When dissociative electron capture by gaseous SiH₃ to give SiH₂⁻ and atomic hydrogen is calculated with PBE0-D3(BJ)//ωB97X-D3(BJ) (remark: not checked against measurements), the 0 K thermochemical threshold energy is 1.79 eV. When the gas-phase dissociative electron attachment e⁻ + SiF3(OPh) → SiF2(OPh)⁻ + F is calculated with B2GP-PLYP-D3(BJ)//ωB97X-D3(BJ) (remark: not checked against measurements), the 0 K thermochemical threshold energy is 4.61 eV. We ran B2GP-PLYP-D3(BJ)//ωB97X-D3(BJ) on the gas-phase dissociative ionization e⁻ + SiH2(iPr) → SiH(iPr)⁺ + H + 2 e⁻ (remark: not checked against measurements) and found that its 0 K thermochemical threshold energy is 10.69 eV. We ran ωB97M-V//ωB97X-D3(BJ) on the gas-phase dissociative ionization e⁻ + SiPh(OMe)3 → Si(OMe)3 + Ph⁺ + 2 e⁻ (remark: not checked against measurements) and found that its 0 K thermochemical threshold energy is 12.76 eV. When the gas-phase dissociative electron attachment e⁻ + TiCp(OH) → Ti(OH)⁻ + Cp is calculated with PBE0-D3(BJ)//ωB97X-D3(BJ) (remark: not checked against measurements), the 0 K thermochemical threshold energy is 3.80 eV. We ran PBE0-D3(BJ)//ωB97X-D3(BJ) on the gas-phase dissociative ionization e⁻ + Re(O)H → ReO⁺ + H + 2 e⁻ (remark: not checked against measurements; a ground state's spin is unsure) and found that its 0 K thermochemical threshold energy is 11.59 eV. We ran CCSD(T)//ωB97X-D3(BJ) on dissociative electron ionisation of an isolated ZrOI molecule into ZrO⁺, atomic iodine and 2 outgoing electrons (remark: not checked against measurements; some of this molecule's thresholds have a large triples correction) and found that its 0 K thermochemical threshold energy is 10.15 eV. When the gas-phase dissociative electron attachment e⁻ + ZrCl2(NMe2) → ZrCl2⁻ + NMe2 is calculated with r²SCAN-D4//ωB97X-D3(BJ) (remark: not checked against measurements), the 0 K thermochemical threshold energy is 2.64 eV. When dissociative electron ionisation of an isolated SnCl₃(NH₂) molecule into SnCl₂(NH₂)⁺, atomic chlorine and 2 outgoing electrons is calculated with ωB97M-V//ωB97X-D3(BJ) (remark: not checked against measurements), the 0 K thermochemical threshold energy is 11.61 eV. We ran PBE0-D3(BJ)//ωB97X-D3(BJ) on the gas-phase ion-pair formation e⁻ + GeCl3(OSiH3) → GeCl3⁻ + SiH3O⁺ (rearranged) + e⁻ (remark: not checked against measurements) and found that its 0 K thermochemical threshold energy is 6.67 eV. When the gas-phase ion-pair formation e⁻ + c-C4H7F → C4H6F⁺ (SMILES F[C]1CCC1) + H⁻ + e⁻ (parent molecule: fluorocyclobutane) is calculated with PBE0-D3(BJ)//ωB97X-D3(BJ) (remark: not checked against measurements), the 0 K thermochemical threshold energy is 10.55 eV. When the gas-phase ion-pair formation e⁻ + InMe2(OiPr) → InMe(OiPr)⁺ + CH3⁻ + e⁻ is calculated with CCSD(T)//ωB97X-D3(BJ) (remark: not checked against measurements), the 0 K thermochemical threshold energy is 8.98 eV. We ran r²SCAN-D4//ωB97X-D3(BJ) on the gas-phase dissociative ionization e⁻ + InBrI → InI + Br⁺ + 2 e⁻ (remark: not checked against measurements) and found that its 0 K thermochemical threshold energy is 13.58 eV. When the gas-phase dissociative electron attachment e⁻ + GeH2(OMe2) → GeH2⁻ + Me2O is calculated with r²SCAN-D4//ωB97X-D3(BJ) (remark: not checked against measurements), the 0 K thermochemical threshold energy is -0.53 eV. We ran ωB97M-V//ωB97X-D3(BJ) on the gas-phase dissociative ionization e⁻ + As(NMe2) → As⁺ + NMe2 + 2 e⁻ (remark: not checked against measurements; a ground state's spin is unsure; an atom's spin-orbit lowering may be too small) and found that its 0 K thermochemical threshold energy is 11.81 eV. We ran B2GP-PLYP-D3(BJ)//ωB97X-D3(BJ) on dissociative electron ionisation of an isolated SiHI molecule into SiI⁺, atomic hydrogen and 2 outgoing electrons (remark: not checked against measurements) and found that its 0 K thermochemical threshold energy is 10.10 eV. We ran ωB97M-V//ωB97X-D3(BJ) on the gas-phase dissociative ionization e⁻ + SiMe2(NMe2) → SiMe2⁺ + NMe2 + 2 e⁻ (remark: not checked against measurements) and found that its 0 K thermochemical threshold energy is 10.51 eV. We ran r²SCAN-D4//ωB97X-D3(BJ) on the gas-phase dissociative electron attachment e⁻ + SiF3(NHtBu) → SiF3⁻ + NHtBu (remark: not checked against measurements) and found that its 0 K thermochemical threshold energy is 2.40 eV. We ran PBE0-D3(BJ)//ωB97X-D3(BJ) on the gas-phase ion-pair formation e⁻ + TiEtCl3 → TiEtCl2⁺ + Cl⁻ + e⁻ (remark: not checked against measurements) and found that its 0 K thermochemical threshold energy is 8.25 eV. When the gas-phase dissociative electron attachment e⁻ + Al(OAc) → Al + OAc⁻ is calculated with CCSD(T)//ωB97X-D3(BJ) (remark: not checked against measurements), the 0 K thermochemical threshold energy is 2.18 eV. When the gas-phase DEA reaction SF₂Cl + e⁻ → SF₂ + Cl⁻ is calculated with CCSD(T)//ωB97X-D3(BJ) (remark: not checked against measurements), the 0 K thermochemical threshold energy is -2.57 eV. When dissociative electron ionisation of an isolated HfF₂Cl molecule into HfF₂⁺, atomic chlorine and 2 outgoing electrons is calculated with CCSD(T)//ωB97X-D3(BJ) (remark: not checked against measurements), the 0 K thermochemical threshold energy is 12.77 eV. When dissociative attachment of a free electron to an isolated InI molecule producing In and I⁻ is calculated with PBE0-D3(BJ)//ωB97X-D3(BJ) (remark: not checked against measurements), the 0 K thermochemical threshold energy is 0.27 eV. We ran B2GP-PLYP-D3(BJ)//ωB97X-D3(BJ) on the gas-phase dissociative ionization e⁻ + Mo(iPrCp)2 → Mo(iPrCp)⁺ (rearranged) + iPrCp + 2 e⁻ (remark: not checked against measurements) and found that its 0 K thermochemical threshold energy is 11.16 eV.